C17H21NO (P-1, No. 2) by hybrid DFT (HSE06) -> calculated band-gap energy 4.19 eV
Y3CuSnSe7 (P6_3, No. 173) by DFT (r2SCAN) -> average Bader volume of Y 15.8 Å^3, average Bader volume of Cu 15.1 Å^3, average Bader volume of Sn 18.6 Å^3, average Bader volume of Se 30.4 Å^3
C15H13N3O2 (P-1, No. 2) by r2SCAN+rVV10 -> electron occupation of the 2p subshell per carbon atom 2.7, centre of gravity of the occupied C 2p states with respect to the top of the valence band -5.41 eV, electron occupation of the 1s subshell per hydrogen atom 0.7, centre of gravity of the occupied H 1s states with respect to the top of the valence band -6.22 eV, electron occupation of the 2p subshell per oxygen atom 4.3, centre of gravity of the occupied O 2p states with respect to the top of the valence band -5.14 eV
Rb6AtCl5 (C2/m, No. 12) by r2SCAN+rVV10 -> formation energy -2.13 eV per atom